First-principles data

## 4H-SiC (space group P63mc), Pd on C's site, 4H polytype, hexagonal (h) C site, charge +2, no free-carrier scattering, 1e20 defects/cm³, 300 K, relaxation-time approximation
HSE06 (partly with r2SCAN force constants) + T-matrix and Boltzmann transport results
remark: the same calculation in r2SCAN missed its lab check on dopants that give free carriers; the defect's scattering is probably a little low; from a small supercell, whose images affect the defect strongly
phonon frequency at 50% thermal conductivity accumulation: 5.0 THz
phonon MFP at 50% thermal conductivity accumulation: 320 nm

## cubic diamond (carbon), Li$_{C}$ center, charge +1, 2 unpaired electrons, Li relaxed off the site, no free-carrier scattering, 1e20 defects/cm³, 300 K, relaxation-time approximation
PBEsol (partly with r2SCAN force constants) + T-matrix and Boltzmann transport results
remark: the same calculation in r2SCAN missed its lab check on dopants that give free carriers; leaves out scattering by the defect's spin or reorientation; from a small supercell, whose images affect the defect strongly; rough, as a distortion around the defect is nearly unstable
phonon frequency at 50% thermal conductivity accumulation: 5.3 THz
phonon MFP at 50% thermal conductivity accumulation: 1600 nm

## indium gallium zinc oxide (space group R3m, no. 160), substitutional B on the Zn site, single-mode RTA at T = 300 K, ordered approximant, net defect charge +1 e, 1×10²⁶ defects/m³, e-ph scattering omitted
HSE06 (partly with r2SCAN force constants) + T-matrix and Boltzmann transport results
remark: the same calculation in r2SCAN missed its lab check on dopants that give free carriers; the defect's scattering is probably a little low; the real, disordered material conducts heat much less well
phonon frequency at 50% thermal conductivity accumulation: 1.3 THz
phonon MFP at 50% thermal conductivity accumulation: 300 nm

## zinc-blende aluminium arsenide, C$_{Al}$ center, neutral, 1 unpaired electron, 1e20 defects/cm³, 300 K, relaxation-time approximation
HSE06 (partly with r2SCAN force constants) + T-matrix and Boltzmann transport results
remark: the same calculation in r2SCAN missed its lab check; leaves out scattering by the defect's spin or reorientation; the change in the bonds probably reaches beyond the atoms calculated; from a small supercell, whose images affect the defect strongly
phonon frequency at 50% thermal conductivity accumulation: 1.9 THz
phonon MFP at 50% thermal conductivity accumulation: 300 nm

## zinc-blende Ge$_{0.5}$Si$_{0.5}$, Cr$_{Si}$ center, ordered model, neutral, 2 unpaired electrons, 1e20 defects/cm³, 300 K, relaxation-time approximation
PBEsol (partly with r2SCAN force constants) + T-matrix and Boltzmann transport results
remark: the same calculation in r2SCAN missed its lab check; leaves out scattering by the defect's spin or reorientation; from a small supercell, whose images affect the defect strongly; the real, disordered material conducts heat much less well
phonon frequency at 50% thermal conductivity accumulation: 1.3 THz
phonon MFP at 50% thermal conductivity accumulation: 980 nm

## diamond-cubic Ge (space group Fd-3m), Bi on Ge's site, charge +1, no free-carrier scattering, 1e20 defects/cm³, 300 K, relaxation-time approximation
HSE06 (partly with r2SCAN force constants) + T-matrix and Boltzmann transport results
remark: the same calculation in r2SCAN missed its lab check on dopants that give free carriers
phonon frequency at 50% thermal conductivity accumulation: 0.99 THz
phonon MFP at 50% thermal conductivity accumulation: 780 nm

## bixbyite indium sesquioxide, Fe$_{In}$ center, S6-symmetric In site, charge +2, 3 unpaired electrons, no free-carrier scattering, 1e20 defects/cm³, 300 K, relaxation-time approximation
r2SCAN + T-matrix and Boltzmann transport results
remark: this method missed its lab check on dopants that give free carriers; the defect's scattering is probably a little low; leaves out scattering by the defect's spin or reorientation; the change in the bonds probably reaches beyond the atoms calculated
phonon frequency at 50% thermal conductivity accumulation: 1.4 THz
phonon MFP at 50% thermal conductivity accumulation: 130 nm

## diamond cubic elemental silicon (space group Fd$\bar{3}$m), B$_{i}$ center, charge +1, no free-carrier scattering, 1e20 defects/cm³, 300 K, relaxation-time approximation
r2SCAN + T-matrix and Boltzmann transport results
remark: this method missed its lab check on dopants that give free carriers
phonon frequency at 50% thermal conductivity accumulation: 1.9 THz
phonon MFP at 50% thermal conductivity accumulation: 1300 nm

## cubic gallium monoarsenide, Sc$_{Ga}$ center, neutral, 1e20 defects/cm³, 300 K, relaxation-time approximation
HSE06 (partly with r2SCAN force constants) + T-matrix and Boltzmann transport results
remark: the same calculation in r2SCAN missed its lab check; from a small supercell, whose images affect the defect strongly
phonon frequency at 50% thermal conductivity accumulation: 1.7 THz
phonon MFP at 50% thermal conductivity accumulation: 120 nm

## rutile SnO2 (space group P42/mnm), Ta on Sn's site, charge +1, no free-carrier scattering, 1e20 defects/cm³, 300 K, relaxation-time approximation
HSE06 (partly with r2SCAN force constants) + T-matrix and Boltzmann transport results
remark: the same calculation in r2SCAN missed its lab check on dopants that give free carriers; the defect's scattering is probably a little low
phonon frequency at 50% thermal conductivity accumulation: 2.8 THz
phonon MFP at 50% thermal conductivity accumulation: 73 nm

## alpha-Al2O3 (space group R-3c), Sn on Al's site, charge -1, no free-carrier scattering, 1e20 defects/cm³, 300 K, relaxation-time approximation
HSE06 (partly with r2SCAN force constants) + T-matrix and Boltzmann transport results
remark: the same calculation in r2SCAN missed its lab check on dopants that give free carriers; the defect's scattering is probably a little low; may not be converged in the phonon mesh
phonon frequency at 50% thermal conductivity accumulation: 4.9 THz
phonon MFP at 50% thermal conductivity accumulation: 34 nm

## wurtzite aluminium nitride (space group P6$_3$mc), Mn$_{i}$ center, charge +1, no free-carrier scattering, 1e20 defects/cm³, 300 K, relaxation-time approximation
HSE06 (partly with r2SCAN force constants) + T-matrix and Boltzmann transport results
remark: the same calculation in r2SCAN missed its lab check on dopants that give free carriers; the defect's scattering is probably a little low
phonon frequency at 50% thermal conductivity accumulation: 3.7 THz
phonon MFP at 50% thermal conductivity accumulation: 380 nm